formula & system & method & remark & result \\
\hline
reaction Al(C2H5)2(EtCp)* → Al(C2H5)(EtCp)* + C2H5* on Al-terminated RuAl(100) & - & rev-vdW-DF2 & this method missed its lab check; an adsorbate's ring lies on the surface, and has nearly left its metal & barrier height from the adsorbed reactant to the transition state 0.75 eV \\
O_i near the a-Al₂O₃/a-InGaZnO₄ interface & 1.5 Å into the amorphous InGaZnO4 from interface 2, bonded to 1 In + 2 O at charge +2, bonded to 1 Al + 1 Ga + 1 In + 1 Zn at charge -2 & HSE06 & one site in one model; a metastable level; includes a wider rearrangement of the stack; not converged with the cell's size; its depth differs with its charge; this method missed its lab check & (-1/-2) charge transition level above the VBM of amorphous InGaZnO₄ 1.10 eV; thermodynamic transition level (-1/-2), energy below the conduction band minimum of amorphous InGaZnO₄ 1.52 eV; (-1/-2) charge transition level above the VBM of amorphous Al₂O₃ 0.98 eV; thermodynamic transition level (-1/-2), energy below the conduction band minimum of amorphous Al₂O₃ 4.46 eV \\